VN (P-6m2), Ru migration by the vacancy mechanism, on V's site, paired with a vacancy of V, rich limits set by the pure elements or spontaneous vacancies, ignoring other compounds by PBEsol on r²SCAN geometries (remark: the same calculation in r2SCAN missed its lab check; diffusion in real samples may be far faster) → diffusion activation energy at the equilibrium vacancy concentration under V-rich conditions 7.35 eV, diffusion activation energy at the equilibrium vacancy concentration under N-rich conditions 4.59 eV
polar orthorhombic (Pca21) Hf0.5Zr0.5O2 with La on 6.25% of the cation sites and Ta on 6.25% of the cation sites, stress-free, one quasi-random Hf14Zr14La2Ta2O64 cell, single domain, axis 1 the long one and 3 along the polarization as counted from fluorite by HSE06 (remark: not checked against measurements) → piezoelectric charge coefficient (d33) -2.0 pm/V, piezoelectric charge coefficient (d31) -6.0 pm/V, piezoelectric charge coefficient (d32) -1.4 pm/V, piezoelectric charge coefficient (d15) -4.6 pm/V, piezoelectric charge coefficient (d24) 6.7 pm/V, effective piezoelectric coefficient d33,f of a clamped film along c -3.99 pm/V
polar orthorhombic (Pca2_1) HfO2, Gd on 12.5% of cation sites, Si on 6.25% of cation sites, compensating O vacancies on 3.12% of O sites, fully relaxed, one Hf26Gd4Si2O62 special quasirandom structure (SQS), single-domain, x_1 along the long axis and x_3 along P, with P referenced to fluorite by r²SCAN+rVV10 (remark: not checked against measurements; the polar phase is strongly distorted; functionals disagree widely) → e33 -4.85 C/m2
3-layer stack of InSe in AbbA BaaB AbbA stacking, stacking sequence read from the bottom up, capital letters denote anions by optB86b-vdW (remark: not checked against measurements) → mean electrostatic potential at the atomic positions in layer 2 referenced to that in layer 1 (bottom layer counted first) 15.8 mV, mean electrostatic potential at the atomic positions in layer 3 referenced to that in layer 2 (bottom layer counted first) -15.8 mV
dissociative ionization of gaseous CH2Cl into CHCl + H⁺ + 2 e⁻ by electron impact by r²SCAN-D4//ωB97X-D3(BJ) (remark: not checked against measurements; a ground state's spin is unsure) → thermodynamic threshold energy at 0 K 18.02 eV
the product complex of the gas-phase ligand exchange PtF6 + AlH(CH3)2 → PtHF5 + Al(CH3)2F, triplet by r²SCAN-D4//ωB97X-D3(BJ) (remark: not checked against measurements; strong spin-orbit coupling is left out) → relative enthalpy at 298 K (vs. separated reactants) -557.1 kJ mol⁻¹
LiSr2Ge3 (Fddd), r2SCAN structure, axes a < b < c by HSE06 (remark: its Fermi surface is small, so slight doping could change this greatly) → ballistic conductance per unit area across the (001) plane 0.0375 ×10¹⁵ S/m², ballistic conductance per unit area across the (100) plane 0.0401 ×10¹⁵ S/m², ballistic conductance per unit area across the (010) plane 0.0585 ×10¹⁵ S/m², ballistic conductance per unit area across the (110) plane 0.0470 ×10¹⁵ S/m², ballistic conductance per unit area across the (101) plane 0.0400 ×10¹⁵ S/m², ballistic conductance per unit area across the (011) plane 0.0519 ×10¹⁵ S/m²
conversion of aqueous [Ni(H2O)6]²⁺ to [Ni(C6H5O)(H2O)5]⁺ by uptake of C6H5O⁻ and loss of H2O, ligand, in any protonation state: phenolate by r²SCAN-D4/SMD//B3LYP-D4 with 12 explicit outer waters (remark: the same calculation in ωB97M-V/SMD missed its lab check; the method's mean absolute error on like measurements is 1.9 log units) → log10 of the complex formation constant at 25 °C 4.7
amorphous SiO2 surface bearing 4.1 OH groups per nm², tetrakis(dimethylamido)hafnium adsorbed on a full inhibitor layer of CF3COOH (bound by CF3COOH + OH* → C2O2F3* + H2O; 3.4 per nm²), in-plane cell area 1.45 nm², pressure of the gas 10 Pa by transition-state theory on optB88-vdW//r²SCAN+rVV10 (remark: not checked against measurements; one patch of a glass that a learned potential made; the slab has a lower form; with estimated vibrations) → common logarithm of the fraction of sites occupied by the intact molecule at equilibrium at 250 °C, disregarding reactions -11.4
WO* → W* + O* on Si-terminated tetragonal WSi2(112) by harmonic transition-state theory on r²SCAN+rVV10//rev-vdW-DF2 (remark: the same calculation in rev-vdW-DF2 missed its lab check on barriers; the saddle has no imaginary mode on a rigid slab; a much lower path may exist) → log10 of the rate constant of the forward reaction in s⁻¹ at 200 °C -5.8, log10 of the rate constant of the forward reaction in s⁻¹ at 300 °C -2.6, log10 of the rate constant of the forward reaction in s⁻¹ at 400 °C -0.4
HfO2 (hafnia), O recoil, monoclinic baddeleyite structure, axes a < b < c, β = 99°, bonded to 3 Hf, 192-atom cell at 0 K, kicked about 3° off the line of one of its bonds, away from that neighbour, 33° from pointing at a bonded neighbour, 112° from the c axis, on a line that passes 1.0 Å from the O atom 2.3 Å ahead, one trajectory after a recoil of 29.7 eV by r²SCAN molecular dynamics → excess potential energy over the defect-free crystal at t = 312.86 fs 13.10 eV, excess potential energy over the defect-free crystal at t = 470.36 fs 11.44 eV
amorphous multicomponent oxide with In, Ga and Zn cations in a mole ratio of 1:3:2, Zn atom (bonded to 4 O at 1.94 to 2.06 Å), defect-free quenched configuration #1 by r²SCAN with semicore states (remark: such values missed their lab check; a learned potential made the glass) → nuclear quadrupole coupling constant C_Q of ⁶⁷Zn 19.2 MHz
the gas-phase dissociative electron attachment e⁻ + TaO(NH2)2 → Ta(NH2)2 + O⁻ by PBE0-D3(BJ)//ωB97X-D3(BJ) (remark: not checked against measurements) → thermodynamic threshold energy at 0 K 6.83 eV
gas-phase reaction MoO2Br2 + Si(OH)(NH2)3 → MoO(OSi(NH2)3)(OH)Br2, second reactant: a molecular model of a silanol on nitride; surface modeled: silicon nitride by PW6B95-D3(BJ)//ωB97X-D3(BJ) (remark: not checked against measurements; the new group bends back onto the metal, which a surface may not allow) → ΔH of reaction at 298 K -54.4 kJ mol⁻¹
an O vacancy holding one H in amorphous In-Ga-Zn oxide (In:Ga:Zn = 1:4:1), charge -1, with H bonded to Ga at 1.58 Å, Zn at 1.67 Å, and 2.27 Å from the nearest O by r²SCAN (remark: a learned potential made the glass; this method's wavenumbers just missed their lab check) → harmonic ν_max of H 2037 cm⁻¹, net Bader charge of H -0.44 e
Si dangling bond (backed by three O) with added H near the interface of SiO2 on Si(111), 4.8 angstroms inside the SiO2 (amorphous) from interface 2 by r²SCAN (remark: one site in one model; this method missed its lab check) → Si–H bond length in charge state 0 1.460 Å, harmonic Si-H stretch wavenumber, charge state 0 2342 cm⁻¹, anharmonic Si-H stretch wavenumber, charge state 0 2278 cm⁻¹, harmonic Si–D stretching frequency, charge state 0 1685 cm⁻¹, anharmonic ν(Si-D), q = 0 1651 cm⁻¹